According to transition-state theory on r²SCAN+rVV10, tricarbonyl(trimethylenemethane)ruthenium adsorbed on a full inhibitor layer of acetic acid (bound by AcOH → C2H3O2* + ½ H2; 6.8 per nm²), less one molecule per cell, on clean Co(0001) surface (1.47 nm² cell, gas at 10 Pa) (remark: not checked against measurements; with estimated vibrations) has a log10 θeq of the intact molecule at 250 °C, neglecting reactions of -9.6.

According to transition-state theory on optB88-vdW//r²SCAN+rVV10, dichlorobis(cyclopentadienyl)hafnium adsorbed on bare C54 TiSi2(001) surface (1.57 nm² cell, gas at 10 Pa) (remark: not checked against measurements; the adsorbed molecule has a nearly broken bond; the slab has a lower form) has a log10 θeq of the intact molecule at 250 °C, neglecting reactions of 0.0.

At the transition-state theory on rev-vdW-DF2//r²SCAN+rVV10 level, RuO4 adsorbed on a full inhibitor layer of benzotriazole (bound by benzotriazole + OH* → C6H4N3* + H2O; 2.1 per nm²), less one molecule per cell, on amorphous SiO2 surface bearing 4.1 OH groups per nm² (1.45 nm² cell, gas at 10 Pa) (remark: not checked against measurements; one patch of a glass that a learned potential made; the reference layer relaxed to a lower form; the slab has a lower form; with estimated vibrations) shows a log10 θeq of the intact molecule at 250 °C, neglecting reactions of -8.5.

At the transition-state theory on rev-vdW-DF2//r²SCAN+rVV10 level, tetrakis(tert-butoxo)hafnium adsorbed on a full inhibitor layer of bis(dimethylamino)dimethylsilane (bound by SiMe2(NMe2)2 → SiC6H17N2* + ½ H2; 1.9 per nm²), less one molecule per cell, on clean Ru(0001) surface (1.57 nm² cell, gas at 10 Pa) (remark: not checked against measurements; with estimated vibrations) shows a log10 θeq of the intact molecule at 250 °C, neglecting reactions of -6.4.

According to transition-state theory on HSE06-D3(BJ)//r²SCAN+rVV10, bis(ethylcyclopentadienyl)ruthenium adsorbed on a full inhibitor layer of butylphosphonic acid (bound by BuPO3H2 + OH* → PC4H10O3* + H2O; 5.4 per nm²) on amorphous Al2O3 surface bearing 7.2 OH groups per nm² (1.11 nm² cell, gas at 10 Pa) (remark: not checked against measurements; one patch of a glass that a learned potential made; the reference layer relaxed to a lower form; the slab has a lower form; with estimated vibrations) has a log10 θeq of the intact molecule at 250 °C, neglecting reactions of -8.1.

At the transition-state theory on ωB97M-V//r²SCAN+rVV10 level, H2 adsorbed on amorphous Si3N4 with 4.3 NH2 and 4.3 NH per nm², carrying the product of N-H* + RuCp2 → N-Ru(C5H5)* + CpH (1.16 nm² cell, gas at 10 Pa) (remark: not checked against measurements; one patch of a glass that a learned potential made; the reference surface relaxed to a lower form; the slab has a lower form) shows a log10 θeq of the intact molecule at 250 °C, neglecting reactions of -8.0.

At the transition-state theory on ωB97M-V//r²SCAN+rVV10 level, (ethylcyclopentadienyl)(pyrrolyl)ruthenium adsorbed on hydroxylated m-ZrO2(-111) with 4.5 × 10¹⁴ bridging OH/cm² (1.33 nm² cell, gas at 10 Pa) (remark: not checked against measurements) shows a log10 θeq of the intact molecule at 250 °C, neglecting reactions of 0.0.

According to transition-state theory on r²SCAN+rVV10, MoO2Cl2 adsorbed on a full inhibitor layer of acetylacetone (enol) (bound by Hacac + OH* → C5H7O2* + H2O; 2.0 per nm²), less one molecule per cell, on amorphous TiO2 surface bearing 4.1 OH groups per nm² (1.46 nm² cell, gas at 10 Pa) (remark: not checked against measurements; a better pose may have been missed; one patch of a glass that a learned potential made; with estimated vibrations) has a log10 θeq of the intact molecule at 400 °C, neglecting reactions of -4.6.

At the transition-state theory on r²SCAN+rVV10 level, dicarbonyl(methylcyclopentadienyl)(nitrosyl)molybdenum adsorbed on a full inhibitor layer of bis(dimethylamino)dimethylsilane (bound by SiMe2(NMe2)2 → SiC4H12N* + C2H6N*; 1.3 per nm²), less one molecule per cell, on clean W(110) surface (1.48 nm² cell, gas at 10 Pa) (remark: not checked against measurements; with estimated vibrations) shows a log10 θeq of the intact molecule at 250 °C, neglecting reactions of 0.0.

At the transition-state theory on rev-vdW-DF2//r²SCAN+rVV10 level, Hf(NO3)4 adsorbed on amorphous HfO2 surface bearing 6.7 OH groups per nm² (1.19 nm² cell, gas at 10 Pa) (remark: not checked against measurements; a lower, reacted state exists; one patch of a glass that a learned potential made) shows a log10 θeq of the intact molecule at 250 °C, neglecting reactions of 0.0.

According to transition-state theory on ωB97M-V//r²SCAN+rVV10, (ethylcyclopentadienyl)(pyrrolyl)ruthenium adsorbed on amorphous Ta2O5 surface bearing 4.7 OH groups per nm² (1.27 nm² cell, gas at 10 Pa) (remark: not checked against measurements; one patch of a glass that a learned potential made; the slab has a lower form) has a log10 θeq of the intact molecule at 250 °C, neglecting reactions of 0.0.

According to transition-state theory on r²SCAN+rVV10, HfCl4 adsorbed on a full inhibitor layer of methanethiol (bound by MeSH → CH3S* + ½ H2; 6.1 per nm²), less one molecule per cell, on clean Cu(111) surface (1.48 nm² cell, gas at 10 Pa) (remark: not checked against measurements; the inhibitors move aside, over an unknown barrier; with estimated vibrations) has a log10 θeq of the intact molecule at 250 °C, neglecting reactions of 0.0.

According to transition-state theory on rev-vdW-DF2//r²SCAN+rVV10, dicarbonyl(methylcyclopentadienyl)(nitrosyl)molybdenum adsorbed on a full inhibitor layer of butanethiol (bound by BuSH → C4H9S* + ½ H2; 5.9 per nm²) on clean Mo(110) surface (1.54 nm² cell, gas at 10 Pa) (remark: not checked against measurements; with estimated vibrations) has a log10 θeq of the intact molecule at 250 °C, neglecting reactions of -11.1.

At the transition-state theory on r²SCAN+rVV10 level, bis(ethylcyclopentadienyl)ruthenium adsorbed on a full inhibitor layer of butanethiol (bound by BuSH + OH* → C4H9S* + H2O; 5.2 per nm²), less one molecule per cell, on amorphous InGaZnO4 surface bearing 6.9 OH groups per nm² (1.16 nm² cell, gas at 10 Pa) (remark: not checked against measurements; one patch of a glass that a learned potential made; the slab has a lower form; with estimated vibrations) shows a log10 θeq of the intact molecule at 250 °C, neglecting reactions of -8.5.

According to transition-state theory on optB88-vdW//r²SCAN+rVV10, 1-octanethiol adsorbed on bare TiN(100) (1.78 nm² cell, gas at 10 Pa) (remark: not checked against measurements) has a log10 θeq of the intact molecule at 250 °C, neglecting reactions of -0.9.

According to transition-state theory on ωB97M-V//r²SCAN+rVV10, HfCl4 adsorbed on H/4H-SiC(0001) (one H on every first-layer Si) (0.98 nm² cell, gas at 10 Pa) (remark: not checked against measurements; on the hexagonally stacked one of this polytype's two terraces) has a log10 θeq of the intact molecule at 250 °C, neglecting reactions of -9.2.

At the transition-state theory on rev-vdW-DF2//r²SCAN+rVV10 level, tetrakis(dimethylamido)hafnium adsorbed on a full inhibitor layer of trimethoxy(propyl)silane (bound by Si(nPr)(OMe)3 → SiC6H15O3* + ½ H2; 1.8 per nm²), less one molecule per cell, on clean Pt(111) surface (1.67 nm² cell, gas at 10 Pa) (remark: not checked against measurements; with estimated vibrations) shows a log10 θeq of the intact molecule at 250 °C, neglecting reactions of 0.0.